DFT results

[v2-sregTM] ReB2-type RuB2 (P63/mmc), (11-20) surface, 8.7 Å film: work function = 5.2 eV
[hybrid DFT (HSE06)] RuNi2Cu (P4/mmm): density of states within about 0.2 eV of the Fermi level = 0.568 states/eV per atom, mean Fermi velocity = 4.838 10⁵ m/s